DFT results

1. CaZn8Fe3P8O32 [P-1]: r2SCAN+U (remark: the magnetic order is undecided) net magnetic moment μ 0.23 μ_B/atom
2. Zn7Ag2 [Cmcm]: DFT-r2SCAN net magnetic moment μ 0.00 μ_B/atom
3. Sr2Na3SbO6 [Fddd]: DFT-r2SCAN net magnetic moment μ 0.00 μ_B/atom
4. Mn5Fe2 [C2/c]: DFT-r2SCAN net magnetic moment μ 0.00 μ_B/atom
5. CuNiSc [Cmcm]: DFT-r2SCAN net magnetic moment μ 0.00 μ_B/atom
6. HgSnS3 [P21/m]: DFT-r2SCAN net magnetic moment μ 0.00 μ_B/atom
7. LaScTa2P4O24S2 [P1]: DFT-HSE06 net magnetic moment μ 0.00 μ_B/atom
8. Ga2CdSiAs4 [I-42m]: HSE06+D3 net magnetic moment μ 0.00 μ_B/atom